Simulation summary

Crystal; Space group; Functional; Shear modulus [GPa]; Young's modulus [GPa]
Ba3Te2O9; No. 194; r²SCAN; 36; 93
Tl2TcCl6; No. 225; r²SCAN; 9; 24
Gd5Te7; No. 12; r²SCAN; 25; 63
LuWO4; No. 13; r²SCAN+U+rVV10; 78; 204
Li5BiO5; No. 12; r²SCAN; 57; 141
Ti2W; No. 164; r²SCAN; 52; 141
Ca2Cu7Al3; No. 10; r²SCAN; 47; 122
potassium tetraperoxoniobate; No. 121; r²SCAN; 19; 48
Fe3Rh5; No. 65; r²SCAN; 82; 219
Sc4IrTe; Pnma; r²SCAN+rVV10; 41; 105
BaMg5Bi4; No. 164; r²SCAN; 17; 44
LaCrOTe2; Pnma; r²SCAN; 32; 82
SrIn2P2; No. 194; r²SCAN+rVV10; 38; 94
TbMn2Ge2; No. 139; r²SCAN; 53; 132
Ag2BeSiS4; No. 82; r²SCAN; 23; 64
HfTi5N5; No. 12; r²SCAN; 142; 357
CuGa5S8; No. 111; r²SCAN; 32; 80
Al2Se; No. 164; r²SCAN+rVV10; 37; 94
Lu2WO6; No. 19; r²SCAN; 72; 188
Pt8Si2B; No. 12; r²SCAN; 50; 139
Mn3Fe20B6; No. 225; r²SCAN; 93; 236
Ruddlesden-Popper Ba2ZrO4; No. 139; r²SCAN; 59; 152
Zn5Te4S; No. 82; r²SCAN; 27; 70
LiBaB3S6; No. 9; r²SCAN+rVV10; 11; 28
YPd2Ga; Pnma; r²SCAN; 35; 95
Ag2HfTe3; No. 12; r²SCAN+rVV10; 19; 50
InSe2; C2/m; r²SCAN+rVV10; 15; 39
HgGa4As4Se; No. 160; r²SCAN+rVV10; 38; 97
RbCuMnS2; No. 67; r²SCAN; 22; 56
Pt2Ge3; No. 62; r²SCAN; 64; 166
BaMg5As4; No. 164; r²SCAN+rVV10; 29; 74
La3ZrO; No. 221; PBEsol; 33; 86